[r²SCAN+U with independent particles and HSE06's gap, where absorption reaches 1 per μm] Li3Mn2O5 [P-1], gap: HSE06, wavelength: 589, thickness: 500 (remark: by direct transitions alone, 0.46 eV above the indirect gap): photon energy at which absorption reaches 1 per μm = 2.54 eV
[r²SCAN+rVV10 with independent particles and HSE06's gap, where absorption reaches 1 per μm] rubidium indium diselenide (RbInSe2) [#140], gap: HSE06, wavelength: 589, thickness: 500: photon energy at which absorption reaches 1 per μm = 2.75 eV
[r²SCAN+rVV10 with independent particles and HSE06's gap, where absorption reaches 1 per μm] B1 Ba2 Sb1 Se5 [#5], gap: HSE06, wavelength: 589, thickness: 500 (remark: by direct transitions alone, 0.34 eV above the indirect gap): photon energy at which absorption reaches 1 per μm = 2.55 eV
[r²SCAN+U with independent particles and r²SCAN+U's gap, where absorption reaches 1 per μm] Sr2TaVO6 (strontium tantalum vanadium oxide) [#12], gap: own, wavelength: 589, thickness: 500 (remark: by direct transitions alone, 0.40 eV above the indirect gap): photon energy at which absorption reaches 1 per μm = 1.50 eV
[r²SCAN with independent particles and HSE06's gap, where absorption reaches 1 per μm] HfO2 [P42/nmc], gap: HSE06, wavelength: 589, thickness: 500 (remark: by direct transitions alone, 0.09 eV above the indirect gap): photon energy at which absorption reaches 1 per μm = 6.46 eV
[r²SCAN+rVV10 with independent particles and HSE06's gap, where absorption reaches 1 per μm] F5 Rb1 Sb1 Tl1 [#8], gap: HSE06, wavelength: 589, thickness: 500 (remark: by direct transitions alone, 0.18 eV above the indirect gap): photon energy at which absorption reaches 1 per μm = 5.11 eV
[r²SCAN with independent particles and HSE06's gap, where absorption reaches 1 per μm] Bi2 Ge1 O8 Te1 [#2], gap: HSE06, wavelength: 589, thickness: 500 (remark: by direct transitions alone, 0.32 eV above the indirect gap): photon energy at which absorption reaches 1 per μm = 4.43 eV
[r²SCAN with independent particles and HSE06's gap, where absorption reaches 1 per μm] K1 N7 P4 [#62], gap: HSE06, wavelength: 589, thickness: 500 (remark: 0.30 eV above the gap): photon energy at which absorption reaches 1 per μm = 5.67 eV